Calculated properties

| crystal | space group | case | functional | result |
|---|---|---|---|---|
| monoclinic B3PtZr3 | Cm | nonmagnetic calculation | r2SCAN | ρ_calc 8.49 g/cm³; energy of cohesion 6.86 eV atom⁻¹; total DOS at the Fermi energy 0.33 per eV per atom |
| monoclinic FeO4Zn3 | P21 | - | r2SCAN+U | volume 12.0 A^3/atom |
| orthorhombic AlBCo | Pmmn | - | r2SCAN | formation energy -0.27 eV atom⁻¹ |
| triclinic Ni3O5Sn | P-1 | - | r2SCAN+U+rVV10 | ρ_calc 6.84 g/cm³; energy above the convex hull of competing phases 36 meV per atom |
| orthorhombic O6Sr3V | Cmc21 | - | r2SCAN | ρ_calc 4.08 g/cm³; energy above the convex hull of competing phases 79 meV per atom; energy of cohesion 5.58 eV atom⁻¹ |
| orthorhombic FMoO4Sc | Pnma | - | HSE06 | theoretical electronic band gap 5.31 eV |
| rhombohedral Al2AsMgSbSe4 | R-3m | - | vdW-DF3-opt2 | theoretical electronic band gap 0.13 eV |
| trigonal HO2S2Sc3 | P3m1 | - | r2SCAN+rVV10 | volume 13.1 A^3/atom |